Calculated properties

According to HSE, the (111) face of orthorhombic Y2CuO4 [Cmce] (terminated by 2 O, with 2 Y beneath, from the bulk band edges) has an ionization energy of 6.18 eV.
At the r²SCAN level, the (11-20) surface of CaY2ZrO6 [R3] (ending in O over O and O, from the bulk band edges) shows an ionization energy of 6.59 eV.
At the r²SCAN level, the (011) surface of TlFe2S2 [Cmcm] (ending in S over S and Tl2Fe4, from the bulk band edges) shows an ionization energy of 4.06 eV.
According to HSE, the (001) face of orthorhombic KSrNb2O6F [Immm] (K-terminated, with 2 O beneath, from the bulk band edges) has an ionization energy of 5.44 eV.
At the HSE level, the (01-12) face of NASICON-type AgSn2(PO4)3 (terminated by half a layer of AgO2, with PO2 beneath, from the bulk band edges) shows an ionization energy of 8.87 eV.
According to r²SCAN+rVV10, the (110) face of orthorhombic ordered Mg0.5Cd0.5Te [Pmn2_1] (MgCdTe2-terminated, with MgCdTe2 beneath, from the bulk band edges) has an ionization energy of 5.83 eV.
According to HSE, the (001) surface of BaMn2As2 [I4/mmm] (ending in half a plane of Ba over As, from the bulk band edges) (remark: The ionisation energy lies outside the usual range, so it may be wrong) has an ionization energy of 1.69 eV.
According to r²SCAN, the (100) face of monoclinic Cs3PuO4(OH)2·3H2O [C2/c] (terminated by half a layer of CsO, with H beneath, from the bulk band edges) has an ionization energy of 5.04 eV.